First-principles data

Calculations on C9H13N3O5 (space group P21) with r2SCAN+rVV10 yield a formation energy of -0.32 eV/atom.
Calculations on Cu3Se2Cl2 (space group P2/m) with r2SCAN yield a plasma frequency of 2.11 eV, a rms Fermi velocity of 3.01 ×10⁵ m/s, a resistivity times mean free path of 35.8 ×10⁻¹⁶ Ω m², a lowest plasma frequency of 1.29 eV, a highest plasma frequency of 2.94 eV and a resistivity times mean free path along best axis of 21.8 ×10⁻¹⁶ Ω m².
Calculations on LaPt2Ga2 (space group I4/mmm) with r2SCAN yield an interband ε2 (0.5 eV) of 49, an interband ε2 (0.75 eV) of 51, an interband ε2 (1 eV) of 31, an interband ε2 (1.25 eV) of 18, an interband ε2 (1.5 eV) of 11 and an interband ε2 (2 eV) of 7.5.
Calculations on Mn2Al5 (space group C2/m) with r2SCAN yield a states at the Fermi level of 0.38 per eV per atom.
Calculations on Rb2PbZrSe4 (space group P2/m) with r2SCAN+rVV10 yield a volume of 30.1 Å³/atom.
Calculations on Ce(CN2)F (space group Cmcm) with r2SCAN yield an electrons per atom (filled shells, N 2p) of 3.8, a band centre from the valence band top (filled shells, N 2p) of -5.02 eV, an electrons per atom (filled shells, F 2p) of 5.6 and a band centre from the valence band top (filled shells, F 2p) of -5.54 eV.
Calculations on Ge2OBr2 (space group C2/m) with r2SCAN+rVV10 yield a calculated least direct gap of 2.86 eV.
With r2SCAN, we obtain for Mg3Rh3Ga2 (space group Immm) a plasma frequency of 3.80 eV, a rms Fermi velocity of 6.28 ×10⁵ m/s, a resistivity times mean free path of 22.6 ×10⁻¹⁶ Ω m², a lowest plasma frequency of 3.35 eV, a highest plasma frequency of 4.54 eV and a resistivity times mean free path along best axis of 17.5 ×10⁻¹⁶ Ω m².
With r2SCAN, we obtain for SrCu3Sn2 (space group C2/m) a resistivity times mean free path along worst axis of 43.9 ×10⁻¹⁶ Ω m².
Calculations on K2H2S (space group I4/mmm) with r2SCAN yield a nearest neighbours (H–H) of 0.75 Å, a nearest neighbours (K–H) of 3.03 Å and a nearest neighbours (H–S) of 3.19 Å.
With r2SCAN, we obtain for BaCuF6 (space group P-1) a field gradient Vzz (Ba) of 6.31 ×10²¹ V/m², a field gradient's asymmetry (Ba) of 0.72, a quadrupole coupling size (Ba) of 36.0 MHz, a highest NQR line (Ba) of 19.5 MHz, a field gradient Vzz (Cu) of -13.7 ×10²¹ V/m² and a field gradient's asymmetry (Cu) of 0.03.
Calculations on C10H12O4N2 (space group P-1) with r2SCAN+rVV10 yield a mean Bader charge (C) of 0.50 e, a mean Bader charge (H) of 0.21 e, a mean Bader charge (O) of -1.23 e and a mean Bader charge (N) of -1.31 e.